When the gas-phase dissociation Zr(OMe)4(OMe2)⁻ (in loosely held pieces) → Zr(OMe)3(OMe2)⁻ (as loosely held pieces) + OCH3 is calculated with ωB97M-V//ωB97X-D3(BJ) (remark: not checked against measurements), the dissociation energy at 0 K is 5.83 eV. We ran r²SCAN on the complex formed by a La dopant on an Al site and a Si dopant on an Al site in α-Al2O3 in No. 167 (charge -1) (remark: such values missed their lab check, which had only other elements) and found that its initial-state Al 2p core-level binding energy shift relative to the pristine crystal for an atom 2.9 Å from the defect center is -1.03 eV, its initial-state Al 2p core-level binding energy shift relative to the pristine crystal for an atom 3.5 Å from the defect center is -0.82 eV, its initial-state Al 2p core-level binding energy shift relative to the pristine crystal for an atom 3.7 Å from the defect center is -0.54 eV and its initial-state Al 2p core-level binding energy shift relative to the pristine crystal for an atom 4.4 Å from the defect center is -0.87 eV. When Ni on Y's site in cubic Y2O3 in Ia-3 (charge 0, spin 1/2, on the Y site with 6 O at a mean 2.28 Å, about Ci symmetry, nucleus: Y with 6 O at 2.24 to 2.34 Å, 3.4 Å from the atom with the most spin, mean of 2 alike) is calculated with PBEsol on HSE06 geometries, the ∫(ρ↑ − ρ↓) dV over the atom's Voronoi cell is 0.001 electrons. We ran GGA-PBEsol on the band of the rock of CH3 bonded to N (the 2nd highest in wavenumber of 3 such; one mode per cell) at the reacting site after the step SiMe3(NMe2) → SiMe3* + NMe2* on Ga2O3(010) (β phase, clean surface) (1.4 nm² cell) (remark: not checked against measurements; the product may have lower forms) and found that its surface-normal component of the infrared intensity per cell is 0.0 km/mol. When N at the O site near the SiO2-on-Al0.25Ga0.75N polar-face interfaces (5.6 Å into the amorphous SiO2 from interface 1, the metal face, (0001), of Al0.25Ga0.75N against SiO2, at a site bonded to 2 Si) is calculated with TASK (remark: one site in one model; the same calculation in HSE06 missed its lab check), the effective correlation energy U_eff at charge state 0 is 1.96 eV. When F at the coincidence interface of Cu(111) with Al-terminated α-Al2O3(0001) (one solute atom per 0.72 nm², matched at 13:4 surface cells, rotated by 13.9°, Al2O3 strained by -4.2% and -4.2%) is calculated with r²SCAN (remark: not checked against measurements; an idealized interface, with no sites tried inside the Al2O3; the cell's two interfaces act on each other across the thin layer), the min E_seg vs. substitutional solute in bulk Cu (E_seg < 0: segregation favored) is -2.46 eV. When Si–O bond scission of Si(CH3)2–O by aqueous HF in cyclic Si(CH3)2O(SiH2O)3 (cluster model for a low-dielectric-constant organosilicate) (3 further explicit waters, etchant at 1 mol/L, associative path) is calculated with LC-ωPBE-D3(BJ)/SMD//B3LYP-D4 (remark: this method missed its lab check), the Gibbs free energy of the reactant complex relative to the separated reactants at 25 °C is 32.9 kJ mol⁻¹, the G(adduct intermediate) − G(separated reactants) at 25 °C is 99.2 kJ mol⁻¹ and the relative Gibbs energy of the post-reaction complex (25 °C, separated reactants as zero) is 22.7 kJ mol⁻¹. When the complex formed by a B dopant on a Ga site and a Mn dopant on a Ga site in wurtzite GaN in No. 186 (charge -1, spin 5/2, about C1 symmetry, nucleus: Ga with 4 N at 1.90 to 1.96 Å, 3.24 Å from the atom with the most spin) is calculated with HSE (remark: the isotropic part lacks core polarization), the ⁶⁹Ga A-tensor eigenvalue of least magnitude is 8.21 MHz, the ⁶⁹Ga A-tensor eigenvalue of intermediate magnitude is 8.94 MHz and the ⁶⁹Ga principal hyperfine coupling constant (largest in magnitude) is 10.3 MHz. We ran HSE on a Ga atom (bonded to 1 H at 1.76 Å and 4 N at 2.00 to 2.01 Å; bonded to the added H; 4.0 Å into the GaN from the interface at the N face (000-1) of GaN) at interstitial H (charge -1; 4.6 Å into the GaN from the interface at the N face (000-1) of GaN) in a stack of Si3N4/GaN (polar faces) (remark: one small model of the interface) and found that its ground-state IAO charge of Ga is 0.81 e. When an adsorbate layer of C2H5 on NiAl(100) with Al termination (1.0 nm² cell) is calculated with optB88-vdW//rev-vdW-DF2 (remark: not checked against measurements), the adsorbate formation energy averaged over the layer, 8.0 nm⁻², with chemical potentials set by CH4(g) and H2(g) is 0.84 eV and the adsorbate formation energy averaged over the layer, 9.0 nm⁻², with chemical potentials set by CH4(g) and H2(g) is 1.00 eV. We ran r²SCAN on interstitial Ar in cubic La2O3 in Ia-3 (remark: the spin is unsure; a lower state may be missing; the guest may have taken a host atom's site) and found that its number of unpaired electrons per defect of charge +2 is 2 and its m_loc(Ar), q = +2, PAW-sphere projection is 0.01 Bohr magnetons. We ran r2SCAN+rVV10//rev-vdW-DF2 on NO adsorbate on Ru(0001) predosed with 0.6 p-cymene per square nanometre (1.59 nm² cell, cymene: p-cymene) (remark: the same calculation in rev-vdW-DF2 missed its lab check on clean surfaces; the clean surface's cell may differ in width) and found that its adsorption energy penalty vs. the clean surface (positive = weaker binding) is -0.12 eV.